DFT results

short-circuited TiN(111)/Pca2_1-ZrO2(001)/TiN(111) heterostructure with each electrode terminated by its Ti plane, 8 cation planes thick, rock-salt TiN strained to fit the film, abrupt single-domain model, polarization counted from cubic fluorite, with 1/2 O removed and 1/2 N added for each outermost cation at its top interface, polarized toward the top interface, planes counted from the interface that the polarization points away from by r²SCAN+rVV10 (remark: not checked against measurements) => polar cation–anion offset (out of plane, cation plane no. 2) 0.23 angstrom, polar cation–anion offset (out of plane, cation plane no. 3) 0.24 angstrom, polar cation–anion offset (out of plane, cation plane no. 4) 0.25 angstrom, polar cation–anion offset (out of plane, cation plane no. 5) 0.25 angstrom, polar cation–anion offset (out of plane, cation plane no. 6) 0.24 angstrom, polar cation–anion offset (out of plane, cation plane no. 7) 0.21 angstrom
a shorted capacitor of polar (Pca21) Hf0.5Zr0.5O2 (001) between TiC(110) electrodes, 8 cation planes thick, ordered alloy, rock-salt TiC strained to fit the film, single domain, polarization counted from cubic fluorite, planes counted from the interface that the polarization points away from by r²SCAN+rVV10 (remark: not checked against measurements; an electrode reconstructed; an interface reacted) => polar cation–anion offset (out of plane, cation plane no. 2) 0.31 angstrom, polar cation–anion offset (out of plane, cation plane no. 3) 0.26 angstrom, polar cation–anion offset (out of plane, cation plane no. 4) 0.26 angstrom, polar cation–anion offset (out of plane, cation plane no. 5) 0.26 angstrom, polar cation–anion offset (out of plane, cation plane no. 6) 0.25 angstrom, polar cation–anion offset (out of plane, cation plane no. 7) 0.25 angstrom